Crystal  Space group  System  Method  Result
C  Fd-3m  Be on C's site next to a vacancy of C, charge -3, spin 1/2, about Cs symmetry, nucleus: C with 4 C at 1.49 to 1.55 Å, 1.49 Å from the atom with the most spin, mean of 2 alike  HSE  ¹³C isotropic hyperfine parameter a_iso -11.6 MHz; dipolar ¹³C hyperfine coupling constant T (A∥ = a_iso + 2T) 0.78 MHz; Voronoi spin population of the atom -0.004 electrons; local s-channel spin population (PAW-sphere projection) -0.002 electrons; p-projected spin magnetization within the atom's PAW sphere -0.008 electrons
4H-SiC  -  fluorine-carbon pair (F_C–C_Si), 4H polytype, charge +2, spin 1/2, on the hexagonal site of Si and the quasi-cubic site of C, about Cs symmetry, nucleus: C with 3 C at 1.56 to 1.57 Å, part of the defect and with the most spin  PBEsol on HSE06 geometries  ¹³C isotropic hyperfine parameter a_iso 54.5 MHz; dipolar ¹³C hyperfine coupling constant T (A∥ = a_iso + 2T) 42.5 MHz; Voronoi spin population of the atom 0.403 electrons